| compound | symmetry | method | result | experimental value |
|---|---|---|---|---|
| BeSiAsP | Cc | r²SCAN | density 3.34 g/cm³; energy above competing phases 4 meV/atom; cohesive energy 4.05 eV/atom | - |
| GdRh2SiB | I4mm | GGA-PBE | formation energy -0.85 eV/atom | - |
| HfTaV3W | P63mc | r²SCAN | net magnetic moment 0.00 μB/atom | - |
| NaBeP | P63/mmc | LAK | density 2.06 g/cm³; energy above competing phases -115 meV/atom | - |
| PrLu3O6 | P21/m | GGA-PBE | formation energy -3.41 eV/atom | - |
| MnCo4P | Cmcm | r²SCAN | lead of parallel spins over the best other order 57 meV per magnetic atom | - |
| CsMo2I2Br5 | I41/amd | r²SCAN+U+rVV10 | formation energy -0.97 eV/atom | - |
| CoMnO2 | P21/c | r²SCAN+U | volume 13.2 Å³/atom | - |
| LiRhTiO4 | Pm | r²SCAN | formation energy -2.25 eV/atom | - |
| BeW2F8 | C2 | r²SCAN+U | formation energy -2.68 eV/atom | - |
| MnSiO4 | C2/m | r²SCAN+U | calculated band gap 2.31 eV | - |
| rhombohedral BaTiO3 | R3m | r²SCAN | formation energy -3.42 eV/atom | BaTiO3 (P4mm): formation enthalpy = -1659.8 kJ/mol, or -3.4405 eV/atom (298 K) |
| NaAgS | P4222 | r²SCAN | net magnetic moment 0.00 μB/atom | - |
| Cs18Cu7O8Te5 | P1 | r²SCAN | calculated band gap 0.00 eV | - |
| AgAcSe2 | R-3m | r²SCAN+rVV10 | density 7.54 g/cm³; cohesive energy 4.54 eV/atom | - |
| SnO2 | Pnma | r²SCAN | electronic permittivity by r2SCAN 3.85 | SnO2 (rutile, P42/mnm): electronic permittivity = 4 |
| Na3LuO3 | P63/mmc | r²SCAN | formation energy -2.17 eV/atom | - |
| K2OsTaO6 | Fm-3m | r²SCAN | magnetisation 0.00 T | - |
| K2NiO2 | I4/mmm | GGA-PBE | largest atomic moment 1.19 μB; magnetisation 0.00 T; lead of parallel spins over the best other order -7 meV per magnetic atom | - |
| RbAlW2O8 | P-1 | DD-r²SCANH with spin-orbit coupling | excess of the least direct gap over the band gap by DD-r2SCANH 0.05 eV | - |
| (PHClF)(PClF2) | P1 | r²SCAN | formation energy -1.46 eV/atom | - |
| Al3VO6 | P-1 | r²SCAN+U | shear modulus 136 GPa; Young's modulus 344 GPa | - |
| CaZrSiO5 | P-1 | r²SCAN | net magnetic moment 0.00 μB/atom | - |
| RbCoO2 | Pna21 | r²SCAN+U | largest atomic moment 2.70 μB; magnetisation 0.00 T; lead of parallel spins over the best other order -261 meV per magnetic atom | - |
| Rb2SiBrF5 | I4mm | DD-r²SCANH with spin-orbit coupling | calculated band gap 8.74 eV | - |
| Rb2Pd3Se4 | Fddd | HSE06 | calculated band gap 1.64 eV | - |
| TlCuF4 | I4/mcm | r²SCAN | formation energy -1.81 eV/atom | - |
| LiMnTe2 | P3m1 | GGA-PBE | net magnetic moment 1.00 μB/atom | - |
| Ba4Ca2Bi3 | I4/mmm | r²SCAN | net magnetic moment 0.03 μB/atom | - |
| Be4CN4 | Cmcm | GGA-PBE | formation energy -0.57 eV/atom | - |
| Li7N2Cl | R3m | HSE06 | calculated band gap 2.68 eV | - |
| K2AuRhCl6 | Fm-3m | r²SCAN+rVV10 | volume 24.3 Å³/atom | - |